Calculated properties

crystal & symmetry & case & theory & E_vac − EF [eV] \\
\hline
IrMg3Pd2Y3(11-20) slab & #189 & terminated by half a layer of Mg, with 2 Y beneath & r2SCAN & 2.93 \\
CaCr2Al20 & Fd-3m & (110) surface, ending in 3 Al (out of 5 Al) over CrAl & r2SCAN & 4.35 \\
CoTi2(1 0 0) slab & #227 & terminated by 4 Ti, with Ti beneath & r2SCAN & 3.57 \\
C2Nb4PSn(10-11) slab & #187 & P-terminated, with Nb and C beneath & r2SCAN & 4.34 \\
CGaHf2(0001) slab & #166 & Ga-terminated, with Hf beneath & r2SCAN & 4.45 \\
cubic Laves phase Al2Gd(1 1 1) slab & - & terminated by half a layer of Gd, with 3 Al beneath & r2SCAN & 2.80 \\
IrLa8S3Se4(0001) slab & #166 & terminated by half a layer of Se, with 4 La beneath & r2SCAN+rVV10 & 4.23 \\
Mo3Si4Tb2(0 0 1) slab & #14 & Tb-terminated, with 2 Si beneath & r2SCAN & 3.39 \\
Cr3PtN & P-4m2 & (101) surface, ending in 1.5 Cr (out of 2 Cr) over CrPtN & r2SCAN & 3.83 \\
Mg2Pd3Cu & P-3m1 & (0001) surface, ending in Mg over Pd & r2SCAN & 3.19 \\
BFe4Tm(10-11) slab & #191 & Fe-terminated, with Fe and 2 Fe beneath & r2SCAN & 4.17 \\
Cu2GaTe4Zn(1 1 0) slab & #121 & ZnGaTe2-terminated, with Cu2Te2 beneath & r2SCAN+rVV10 & 5.00 \\